Computed values

| compound | space group | system | theory | remark | result |
|---|---|---|---|---|---|
| VFeSb | P63/mmc | - | HSE12s | - | net magnetization 1.56 μ_B/atom |
| ScFeCo2Sb2 | Pmn21 | (010) surface, 8.2 Å film | BEEF-vdW | - | near-Fermi-level density of states (DOS, window half-width ≈ 0.2 eV) 0.728 states/eV per atom; spin polarization P close to the Fermi level 2.75 %; maximum local spin moment 2.647 μB |
| vanadium pentoxide | Cc | neutral oxygen vacancy defect ($\mathrm{Va_{O}}$) (site 5 of 5), 28-atom cell | r2SCAN | - | average outward displacement of the defect's nearest neighbors 1.379 Å; maximum host-atom displacement 1.380 Å |
| Mg$_4$La$_2$PtPd | Amm2 | (0 1 0) surface, 6.4 Å film | HISS | - | WF 3.21 eV |
| thorium monoantimonide | - | (110)-oriented film, about 11 Å thick, with Ce for the outermost Th | r2SCAN | - | net magnetization 0.49 μ_B/atom |
| AuCu$_5$ | Cmmm | (1 0 0) surface, 3.7 Å film | r²SCAN+SOC | doubtful | WF 4.80 eV |
| BaAgBi | P4/nmm | (1 0 0) surface, 5.0 Å film | r2SCAN | - | E$_{vac}$ − E$_{VBM}$ 2.75 eV |
| BaIr$_8$P$_4$ | P-1 | tellurium incorporated on the phosphorus sublattice ($\mathrm{Te_{P}}$), 1 in 8 | r2SCAN | - | near-Fermi-level density of states (DOS, window half-width ≈ 0.4 eV) 0.410 states/eV per atom |
| TaWIr3Co3 | Amm2 | - | HSE12 | - | near-Fermi-level density of states (DOS, window half-width ≈ 0.4 eV) 0.242 states/eV per atom; spin polarization P close to the Fermi level 28.35 %; maximum local spin moment 2.141 μB |
| LaNi$_3$Cu$_2$ | P6/mmm | cobalt incorporated on the copper sublattice ($\mathrm{Co_{Cu}}$), 1 in 12 | r2SCAN | - | lattice parameter a 5.044 Å; length of lattice vector c 3.933 Å; average bond length at the dopant site (6 nearest neighbors) 2.430 Å; relative variation of the volume per atom -0.052 % |
| Ba$_2$RuN$_2$ | I4/mmm | lutetium incorporated on the barium sublattice ($\mathrm{Lu_{Ba}}$), 1 in 10 | HSE06 | - | theoretical width of the largest electronic gap close to E$_F$ 0.466 eV; theoretical gap between the highest occupied and lowest unoccupied levels 0.000 eV |
| Sr$_3$InAlSi$_2$ | Imm2 | (1 0 0) surface, 8.5 Å film | r2SCAN | - | surface energy σ 0.91 J m⁻² |
| Mg8Pd2Sn3 | Cmmm | (100) surface, 8.7 Å film | r²SCAN+rVV10 | doubtful | near-Fermi-level density of states (DOS, window half-width ≈ 0.2 eV) 0.345 states/eV per atom |
| ordered Hf$_{0.25}$Zr$_{0.75}$ | Pmm2 | neutral zirconium vacancy defect ($\mathrm{Vac_{Zr}}$) (site 3 of 3), 32-atom cell, Hf-rich | MACE-MPA-0 (machine-learned potential) | - | defect formation energy 2.43 eV |
| ordered In$_{0.6}$Ga$_{0.4}$Sb | Cm | neutral oxygen interstitial ($\mathrm{O_{i}}$), 30-atom cell, from the pure elements | LDA | doubtful: it includes the strain energy of another functional's geometry | defect formation energy -1.68 eV |
| Co$_5$Si$_3$ | Cmmm | - | PET-OMat-S (machine-learned potential) | - | formation enthalpy -0.47 eV atom⁻¹ |